First-principles data

| Formula | Symmetry | System | Theory | Result |
|---|---|---|---|---|
| K3Zn2F7 | I4/mmm | - | PET-OMat, on slabs that it relaxed and DFT didn't | weighted surface energy of the Wulff shape (slabs relaxed by MLIP only) 0.28 J/m^2; area fraction of the dominant facet family in the Wulff shape (slabs relaxed by MLIP only) 48 %; Wulff shape flatness (slabs relaxed with an MLIP only) 1.66; elongation ratio of the Wulff construction (ML-potential-relaxed slabs, no DFT relaxation) 1; equilibrium morphology sphericity from slabs optimized solely with a machine learning force field 0.82 |
| KTaN2 | P4/nmm | - | PET-OMat, on slabs that it relaxed and DFT didn't | weighted surface energy of the Wulff shape (slabs relaxed by MLIP only) 0.40 J/m^2; area fraction of the dominant facet family in the Wulff shape (slabs relaxed by MLIP only) 71 %; Wulff shape flatness (slabs relaxed with an MLIP only) 4.7; elongation ratio of the Wulff construction (ML-potential-relaxed slabs, no DFT relaxation) 1; equilibrium morphology sphericity from slabs optimized solely with a machine learning force field 0.62 |
| Pt₂GaPb₂ | P3̄m1 | - | PET-OMat, on slabs that it relaxed and DFT didn't | weighted surface energy of the Wulff shape (slabs relaxed by MLIP only) 0.17 J/m^2; area fraction of the dominant facet family in the Wulff shape (slabs relaxed by MLIP only) 81 %; Wulff shape flatness (slabs relaxed with an MLIP only) 8.93; elongation ratio of the Wulff construction (ML-potential-relaxed slabs, no DFT relaxation) 1; equilibrium morphology sphericity from slabs optimized solely with a machine learning force field 0.46 |
| Li₂CaMo₂N₄ | R3̄m | - | PET-OMat, on slabs that it relaxed and DFT didn't | weighted surface energy of the Wulff shape (slabs relaxed by MLIP only) 0.12 J/m^2; area fraction of the dominant facet family in the Wulff shape (slabs relaxed by MLIP only) 95 %; Wulff shape flatness (slabs relaxed with an MLIP only) 35.46; elongation ratio of the Wulff construction (ML-potential-relaxed slabs, no DFT relaxation) 1; equilibrium morphology sphericity from slabs optimized solely with a machine learning force field 0.21 |
| EuMg₂Sb₂ | P3̄m1 | face: (0 0 1) | PET-OMat, on slabs that it relaxed and DFT didn't | weighted surface energy of the Wulff shape (slabs relaxed by MLIP only) 0.40 J/m^2; area fraction of the dominant facet family in the Wulff shape (slabs relaxed by MLIP only) 91 %; Wulff shape flatness (slabs relaxed with an MLIP only) 1; elongation ratio of the Wulff construction (ML-potential-relaxed slabs, no DFT relaxation) 1.11; equilibrium morphology sphericity from slabs optimized solely with a machine learning force field 0.83; fraction of the equilibrium crystal shape covered by {001} facets, from slabs relaxed only with a machine-learned potential 9 % |
| Ti2N2Se | P-3m1 | - | PET-OMat, on slabs that it relaxed and DFT didn't | weighted surface energy of the Wulff shape (slabs relaxed by MLIP only) 0.50 J/m^2; area fraction of the dominant facet family in the Wulff shape (slabs relaxed by MLIP only) 55 %; Wulff shape flatness (slabs relaxed with an MLIP only) 1.71; elongation ratio of the Wulff construction (ML-potential-relaxed slabs, no DFT relaxation) 1; equilibrium morphology sphericity from slabs optimized solely with a machine learning force field 0.82 |
| NbSiAs | P4/nmm | - | PET-OMat, on slabs that it relaxed and DFT didn't | weighted surface energy of the Wulff shape (slabs relaxed by MLIP only) 1.26 J/m^2; area fraction of the dominant facet family in the Wulff shape (slabs relaxed by MLIP only) 41 %; Wulff shape flatness (slabs relaxed with an MLIP only) 1.92; elongation ratio of the Wulff construction (ML-potential-relaxed slabs, no DFT relaxation) 1; equilibrium morphology sphericity from slabs optimized solely with a machine learning force field 0.87 |
| BaCeN₂ | R3̄m | - | PET-OMat, on slabs that it relaxed and DFT didn't | weighted surface energy of the Wulff shape (slabs relaxed by MLIP only) 0.33 J/m^2; area fraction of the dominant facet family in the Wulff shape (slabs relaxed by MLIP only) 91 %; Wulff shape flatness (slabs relaxed with an MLIP only) 1; elongation ratio of the Wulff construction (ML-potential-relaxed slabs, no DFT relaxation) 1.05; equilibrium morphology sphericity from slabs optimized solely with a machine learning force field 0.82 |